At the LAK on r²SCAN geometries level, a Zn atom (bonded to 4 O; 3.87 Å from the defect) at interstitial H (charge +1; as a hydroxyl; nearest metals In at 2.7 Å, In at 2.8 Å, Zn at 2.9 Å, Zn at 2.9 Å and Ga at 3.1 Å) in amorphous In-Ga-Zn-O (In:Ga:Zn = 1:1:2) (remark: such values missed their lab check; a learned potential made the glass) shows a ⁶⁷Zn quadrupole coupling C_Q (eQV_zz/h) of 22.6 MHz.
At the r²SCAN on HSE06 geometries level, a Co dopant on a Ga site (Co(Ga)) in GaN (charge +1, spin 5/2, about C3v symmetry, nucleus: Ga with 4 N at 1.94 to 1.95 Å, 4.51 Å from the atom with the most spin, mean of 3 alike) shows a ⁶⁹Ga quadrupolar coupling constant CQ of -2.19 MHz and an atomic spin population (Voronoi partitioning) of 0.000 electrons.
At the DFT-PBEsol level, the band of the bend of OH bonded to two Al and Hf (the lower in wavenumber of 2 such; 2 modes per cell) at the reacting site after the step O-H* + HfBr4 → O-HfBr3* + HBr on hydroxylated α-Al2O3(0001), with 15.3 bridging OH per nm² (1.4 nm² cell) (remark: such values missed their lab check in r2SCAN+rVV10; the product may have lower forms) shows a harmonic vibrational frequency (intensity-weighted average) of 826 cm⁻¹.
According to DFT-HSE06, near-interface oxygen vacancy in a-La2O3/a-HfO2 (at a depth of 5.7 Å in amorphous La2O3 from interface 1, 4-fold coordinated by La) (remark: one site in one model; the glass itself may hold the carrier; includes a wider rearrangement of the stack; not converged with the cell's size; this method missed its lab check; includes rebonding) has a vertical CTL (-2 → -1) referenced to the VBM of a-La2O3 of 3.95 eV, a structural relaxation energy after vertical charging, q = -2 to q = -1 of 0.43 eV and a ΔQ (-1/-2) of 9.3 amu^½ Å.
At the HSE06 on r²SCAN geometries level, an O atom (bonded to 2 Ga and 1 Zn; 2.68 Å from the defect) at an O vacancy with one H 2.8 Å away (charge -1; as H on metal; the missing O was bonded to 1 In, 1 Ga and 2 Zn; the metals nearest to the vacant site are Ga at 1.5 Å, In at 1.8 Å, Zn at 2.7 Å, Zn at 2.9 Å and Zn at 3.0 Å) in amorphous In-Ga-Zn-O (In:Ga:Zn = 3:1:2) (remark: such values missed their lab check; a learned potential made the glass; it may ionize in a larger cell; metals trap two of the electrons, and in HSE06 such forms are almost never as stable as charge +1) shows a ¹⁷O quadrupole coupling C_Q (eQV_zz/h) of 3.57 MHz.
At the DFT-HSE06 level, O_i near the HfO2/SiO2/Si0.75Ge0.25(001) interface (Si0.75Ge0.25 strained to Si) (0.9 Å deep in a-SiO2 from interface 1 (top (001) surface of Si0.75Ge0.25), bonded to 2 Si at q = 0, to 2 Si at q = -2) (remark: one site in one model; its rebonding leaves an atom further out short of a bond; the defect moves or rebonds away from this site) shows a spin-only total magnetic moment of the supercell, charge state 0 of 0.00 μB, a d_min of the O atom (bond to Si, q = 0) of 1.626 Å and an atomic charge of O in the intrinsic atomic orbital basis, charge state 0 of -0.92 e.
At the transition-state theory on HSE06-D3(BJ)//r²SCAN+rVV10 level, the reaction NH3(g) → NH2* + H* (dissociative adsorption; NH2 goes to the In atom and H to the N atom) at two bonded surface atoms (bare In and bare N) on clean GaN(10-10) surface (A = 1.32 nm² per surface cell) (remark: r2SCAN+rVV10 missed its lab check on barriers) shows a base-10 logarithm of the rate constant (s⁻¹) at 700 °C, with the adsorbed state as the initial state of 9.4, a base-10 logarithm of the rate constant (s⁻¹) at 900 °C, with the adsorbed state as the initial state of 10.1 and a base-10 logarithm of the rate constant (s⁻¹) at 1100 °C, with the adsorbed state as the initial state of 10.6.
According to PW6B95-D3(BJ)//ωB97X-D3(BJ), the reaction of Ir(EtCp)(CO)2 with NH2 in the gas phase to form Ir(cyclo[C(CH2CH2)CHCHCHCH])(CO)2 + NH3 (remark: the same calculation in ωB97M-V missed its lab check on activation energies) has a 298 K activation enthalpy for the doublet channel measured from the separated-reactant asymptote of 20.3 kJ mol⁻¹.
According to DFT-r2SCAN, Co-segregated Rh(111)/Ti(0001) coincidence interface (most stable site, one solute atom per 1.00 nm², matched at 16:13 surface cells, rotated by 13.9°, Ti strained by 1.6% and 1.6%) (remark: an idealized interface, with no sites tried inside the Ti; a lower structure may exist) has a smallest Co-Rh spacing around the Co solute of 2.61 Å, a Co solute charge from Bader analysis of 0.46 e, a Hirshfeld-partitioned magnetic moment of solute Co of 2.13 μB and a Voronoi volume of the Co solute of 13.4 Å³.
At the RPBE-D3//r²SCAN+rVV10 level, SiMe3Cl adsorbed on AlN(10-10), with one NH2 on each top Al and one H on each top N (coverage 1.08 per nm², intact) (remark: not checked against measurements) shows an adsorption energy (negative if bound) of -0.45 eV.
According to DFT-r2SCAN, a Ga atom (neighbours O at 1.86, 1.88, 1.90, 2.05 and 2.10 Å; nearest metal Zn at 3.08 Å; 4.56 Å from the defect) at an O vacancy with one H 3.7 Å away (charge 0; as H on metal; the missing O was bonded to 3 Ga; the metals nearest to the vacant site are Ga at 1.5 Å, Zn at 2.1 Å, Ga at 2.6 Å, Ga at 3.1 Å and In at 4.0 Å) in amorphous In-Ga-Zn oxide (In:Ga:Zn = 1:4:1) (remark: a learned potential made the glass; this form is never the stable one in HSE06) has a s contribution to the local spin moment in the PAW sphere of 0.001 electrons, an α minus β p-electron population in the atom's PAW sphere of 0.001 electrons and a d-orbital spin population in the atom's PAW sphere of 0.001 electrons.
At the ωB97M-V/SMD//B3LYP-D4 level, the splitting of the Hf–N bond of HfF3-NHHf(OH)3 (a molecular model of the oxidised surface of hafnium nitride) on reaction with HCl in water (3 more waters included explicitly, 1 mol dm⁻³ etchant with its components already associated, metal first takes up the new ligand) (remark: this method missed its lab check; includes the metal's uptake of water; the metal may hold too few waters; forms with a further bridge, which can be much lower, were left out) shows a G(reactant complex) − G(separated reactants) at 25 °C of -200.4 kJ mol⁻¹, a Gibbs free energy of the first transition state (Hf-Cl bond formation) relative to the separated reactants at 25 °C of -173.0 kJ mol⁻¹, a ΔG of the intermediate vs. separated reactants (bond intact, new ligand other than H2O on the metal, 25 °C) of -227.0 kJ mol⁻¹, a Gibbs free energy change ΔG on going from the separated reactants to the second TS (Hf–N scission) at 25 °C of -160.5 kJ mol⁻¹ and a ΔG(separated reactants → product complex) at 25 °C of -263.1 kJ mol⁻¹.
At the ωB97M-V/C-PCM//B3LYP-D4 level, acid hydrolysis of the Si–Ge bond in the SiGe cluster model Si(OH)3-GeH3 by aqueous H3O⁺ (extra explicit waters: 3, etchant: 1 M, mechanism: associative) (remark: this method missed its lab check; in ωB97M-V/SMD it lies below a neighboring minimum, so is no barrier from that side; probably too high, as the hydronium must stay beside the bond) shows a Gibbs free energy change at 25 °C from the separated reactants to the third transition state (3 H transfers) of 111.2 kJ mol⁻¹.
According to DFT-PBEsol, anatase TiO2 with 1 Zn for Ti and 2 interstitial H in 16 formula units (lowest arrangement found, stress-free, space group P1) (remark: not checked against measurements) has a lowest zone-center optical phonon frequency of the 50-atom cell without LO-TO splitting of 69 cm⁻¹ and a maximum optical phonon frequency at Γ (50-atom cell, LO–TO splitting neglected) of 3329 cm⁻¹.
According to HISS, a regular Si-Si bond with an added H atom near the SiO2/relaxed Si0.25Ge0.75(001) interface (0.7 Å from interface 2 on the Si0.25Ge0.75 side) (remark: one site in one model; the passivant doesn't stay bonded at the defect; the defect moves or rebonds away from this site; its rebonding leaves an atom further out short of a bond; not checked against measurements) has an energy gain on capture of a neutral H atom from vacuum (Fermi level at the Si0.25Ge0.75 conduction-band minimum, positive if exothermic) of 1.74 eV.
At the r²SCAN+rVV10//rev-vdW-DF2 level, the CH3CHCHC adsorbate on Ir(100) (remark: the same calculation in rev-vdW-DF2 missed its lab check) shows an E_f (vs. CH4(g), H2(g)) of 2.73 eV.